{"compound": "reaction Al(CH3)(Cp)* → Al(Cp)* + CH3* on Al/Ir-terminated IrAl(110)", "method": "rev-vdW-DF2", "remark": "this method missed its lab check", "Ea from the adsorbed reactant [eV]": 1.52}
{"compound": "clean NiAl(110)", "system": "O atom (bonded to N, and to Al of the surface) of intact adsorbed NO, adsorbate coverage of 1.08 per nm²", "method": "r²SCAN ΔSCF on r²SCAN+rVV10 geometries", "remark": "its lab check passed, but had no case like this", "O 1s core-level binding energy relative to EF (calibrated against one experimental peak) [eV]": 530.61}